Computed values

Li$_{2}$V$_{7}$Si$_{4}$S$_{16}$ [No. 1], gap: HSE06, wavelength: 589, thickness: 500 by an independent-particle absorption spectrum (r2SCAN+rVV10, shifted to HSE06's gap) → computed offset of the absorption edge above E$_{g}$ 0.33 eV, index of refraction at 589 nm 2.58, birefringence (λ = 589 nm) 0.095
KBiO3 [R-3c], no spin by r2SCAN+rVV10 → ρ$_{calc}$ 5.84 g/cm³, energy of cohesion 3.72 eV/atom
Al$_{3}$VO$_{6}$ [No. 148] by r²SCAN → incompressibility 250 GPa
Ag$_{3}$SBr [No. 63], (310) surface by r²SCAN (remark: perhaps lowered by a distortion) → E$_{surf}$ 0.19 J/m²
CuMnP$_{2}$S$_{6}$ [No. 5] by r2SCAN+rVV10 → magnetization M 0.00 μ_B/atom
ordered BeTe$_{0.5}$S$_{0.5}$ [No. 33] by r2SCAN+rVV10 → G 54 GPa, Young's modulus 131 GPa
ZnBeSiO$_{4}$ [No. 82] by r²SCAN → formation enthalpy -2.61 eV/atom
Ga$_{3}$Zr$_{8}$Si$_{5}$Te$_{8}$ [No. 115] by GGA-PBEsol → ρ$_{calc}$ 7.07 g/cm³, decomposition energy (negative if stable) 8 meV per atom, density of states at the Fermi energy 0.28 per eV per atom
stannite Cu$_{2}$HgSiTe$_{4}$ by r2SCAN+rVV10 → formation enthalpy -0.13 eV/atom
Li4NiSn4O12 [P21] by r²SCAN → formation enthalpy -1.81 eV/atom
Fe$_{2}$HfAl [No. 225] by r²SCAN → V/N 14.4 Å³ per atom
Y$_{6}$WO$_{12}$ [No. 148] by derived from HSE06, and from the study of self-trapping (r2SCAN+rVV10, with the carrier's self-interaction removed), with any spin-orbit correction → computed E$_{g}$ (incl. any SOC shift) − STH level depth 2.50 eV